tetragonal Sr-Ag-Zn-Sn compound Sr2Ag4ZnSn3 (#115), neutral silver monovacancy (VAg) (site 2 of 3), supercell size: 30 atoms, reference: pure elements by PBEsol → defect formation enthalpy ΔHf 0.73 eV
hexagonal SrHOI (#186), neutral hydrogen monovacancy (VH), supercell size: 32 atoms, reference: pure elements by PBEsol → defect formation enthalpy ΔHf 3.02 eV
rhombohedral barium magnesium zinc germanide BaMg2Zn2Ge2 (#166), (11-20) surface plane, 11.2 Å thick film by PBEsol → density of states N(E) averaged over approximately EF ± 0.2 eV 0.251 states/eV per atom
orthorhombic Ba3SiS3O2 (#35) by r2SCAN+D3(BJ) → cell volume per atom 25.3 Å³ per atom
CaPdAs2 (P21/m), neutral Ca vacancy, 32-atom cell by AM05 → density of states N(E) averaged over approximately EF ± 0.4 eV 0.386 states/eV per atom
MnFe3Ni2 (P4mm), (110) surface, 6.0 Å film by r2SCAN → density of states N(E) averaged over approximately EF ± 0.2 eV 0.573 states/eV per atom, spin polarization ratio near the Fermi energy -48.89 %, largest on-site spin moment 4.085 μB
orthorhombic Ba-Cd compound BaCd (#51) by HSE06 → bulk modulus 19 GPa
monoclinic lanthanum copper selenide La6CuSe5 (#12), (010) surface plane, 6.4 Å thick film by PBEsol → surface energy σ 0.99 J m⁻²